First-principles data

When the reaction Ru(acac)* + O* → Ru* + CH3C(O)2CHC(CH3)O* on Ru(0001) (acac: acetylacetonate) is calculated with rev-vdW-DF2 (remark: this method missed its lab check; the saddle is only one stage's, and another may be higher; DFT didn't follow the whole path), the activation barrier from the separately adsorbed reactants is 1.67 eV.
We ran rev-vdW-DF2 on the reaction Ir(hfac)* + O* → Ir* + CF3C(O)2CHC(CF3)O* on Ir(211) (hfac: hexafluoroacetylacetonate) (remark: this method missed its lab check; the barrier may be too low, as DFT didn't follow the whole path; a much lower path may exist) and found that its activation barrier from the separately adsorbed reactants is 2.00 eV.
When the reaction HF* + O* → OH* + F* on Mo(111) is calculated with rev-vdW-DF2 (remark: this method missed its lab check), the activation barrier from the separately adsorbed reactants is 0.22 eV.